GGA-PBEsol predicts that FeRuCoNi [Fmmm, orthorhombic] has a mean Fe–neighbor distance (12 nearest neighbors) of 2.510 Å. GGA-PBEsol predicts that Ni6MnFe5 [Cm, monoclinic] has a mean Fe–neighbor distance (12 nearest neighbors) of 2.490 Å and a mean Mn–neighbor distance (12 nearest neighbors) of 2.496 Å. r²SCAN predicts that FeCoNi6 [Cmcm, orthorhombic] has a mean Fe–neighbor distance (12 nearest neighbors) of 2.480 Å. r²SCAN predicts that Fe2CuCo2Pt4 [C2/m] has a mean Fe–neighbor distance (12 nearest neighbors) of 2.643 Å and a mean Cu–neighbor distance (12 nearest neighbors) of 2.697 Å. GGA-PBEsol predicts that V4FeCo3Pt2Ni6 [C2] has a mean Fe–neighbor distance (12 nearest neighbors) of 2.525 Å and a mean Co–neighbor distance (12 nearest neighbors) of 2.519 Å. GGA-PBEsol predicts that MnFeCoPd8 [Cm, monoclinic] has a mean Fe–neighbor distance (12 nearest neighbors) of 2.666 Å and a mean Mn–neighbor distance (12 nearest neighbors) of 2.693 Å. r²SCAN gives Fe2Pd8Pt [C2/m, monoclinic] a mean Fe–neighbor distance (12 nearest neighbors) of 2.712 Å. r²SCAN predicts that PdFe3CuNi2 [P1] has a mean Fe–neighbor distance (12 nearest neighbors) of 2.573 Å. GGA-PBEsol predicts that FeRu3Co2Ni2 [Fmm2, orthorhombic] has a mean Fe–neighbor distance (12 nearest neighbors) of 2.531 Å. GGA-PBEsol predicts that FeRu3Zn12 [Amm2] has a mean Fe–neighbor distance (12 nearest neighbors) of 2.640 Å. GGA-PBEsol predicts that FePtCo2Mn8 [Pm, monoclinic] (remark: doubtful) has a mean Fe–neighbor distance (12 nearest neighbors) of 2.478 Å and a mean Pt–neighbor distance (12 nearest neighbors) of 2.530 Å.